CdZn₄Te₅ in P3m1 was studied in r²SCAN+rVV10, where its highest principal lattice thermal conductivity (LTC) at 300 K from an r2SCAN phonon BTE calculation equals 6.91 W/m-K.
Within r²SCAN+rVV10, AgCdAlTe₃ in I4̄2d (temperature: 300) is found to have a highest principal lattice thermal conductivity (LTC) at 300 K from an r2SCAN phonon BTE calculation of 1.70 W/m-K, a lattice contribution to the thermal conductivity at 300 K (directional average, single isotope per element, r2SCAN + BTE) of 1.62 W/m-K, a Γ_4ph/Γ_total of heat-carrying phonons at 300 K (r2SCAN, BTE) of 21.4 %, a phonon mean free path at 50% cumulative lattice thermal conductivity at 300 K (BTE, r2SCAN) of 101.8 nm, a r2SCAN phonon thermal conductivity in the a direction at 300 K from Boltzmann transport theory of 1.70 W/m-K and a lattice thermal conductivity along the b axis at 300 K (BTE, r2SCAN) of 1.70 W/m-K.
AgAlSiSe₄ in I4̄ was studied in r²SCAN+rVV10, where its highest principal lattice thermal conductivity (LTC) at 300 K from an r2SCAN phonon BTE calculation equals 1.92 W/m-K.
Within r²SCAN+rVV10, Ag2AlBSe4 in I-4 is found to have a highest principal lattice thermal conductivity (LTC) at 300 K from an r2SCAN phonon BTE calculation of 0.79 W/m-K.
Within r²SCAN, RbY(SeO3)2 in Pnma is found to have a highest principal lattice thermal conductivity (LTC) at 300 K from an r2SCAN phonon BTE calculation of 1.78 W/m-K.
ZnBe₃Te₄ in P4̄3m was studied in r²SCAN, where its highest principal lattice thermal conductivity (LTC) at 300 K from an r2SCAN phonon BTE calculation equals 24.18 W/m-K and its lattice thermal conductivity enhancement on isotopic purification at 300 K (r2SCAN) equals 12.8 %.
Within r²SCAN+rVV10, ZnSiAsP in Cc (temperature: 300) is found to have a highest principal lattice thermal conductivity (LTC) at 300 K from an r2SCAN phonon BTE calculation of 24.74 W/m-K, a lattice contribution to the thermal conductivity at 300 K (directional average, single isotope per element, r2SCAN + BTE) of 24.18 W/m-K, a Γ_4ph/Γ_total of heat-carrying phonons at 300 K (r2SCAN, BTE) of 6.4 %, a phonon mean free path at 50% cumulative lattice thermal conductivity at 300 K (BTE, r2SCAN) of 391.0 nm, a r2SCAN phonon thermal conductivity in the a direction at 300 K from Boltzmann transport theory of 23.75 W/m-K and a lattice thermal conductivity along the b axis at 300 K (BTE, r2SCAN) of 21.93 W/m-K.
Within r²SCAN, CuBe2GaTe4 in I-42m is found to have a highest principal lattice thermal conductivity (LTC) at 300 K from an r2SCAN phonon BTE calculation of 20.80 W/m-K.